* gaseous CoCp(PMe3)⁺, quartet, cation of: (cyclopentadienyl)(trimethylphosphine)cobalt: ωB97X-D3(BJ) Co Hirshfeld charge 0.34 e, Hirshfeld charge on the Cp ligand 0.15 e, q_Hirshfeld(PMe3) 0.51 e, Hirshfeld Nα − Nβ for the Co atom 2.59, Hirshfeld ρ_spin(Cp) 0.35, Hirshfeld ρ_spin(PMe3) 0.06
* gaseous Co(CO)(NO)(NMe3)⁻, doublet, anion of: carbonyl(nitrosyl)(trimethylamine)cobalt: ωB97X-D3(BJ) Co Hirshfeld charge -0.13 e, net Hirshfeld charge on coordinated CO -0.44 e, HPA charge on the NO ligand -0.49 e, net Hirshfeld charge on the coordinated trimethylamine 0.05 e, Hirshfeld Nα − Nβ for the Co atom -1.16, integrated spin density on the CO ligand (Hirshfeld partitioning) 0.50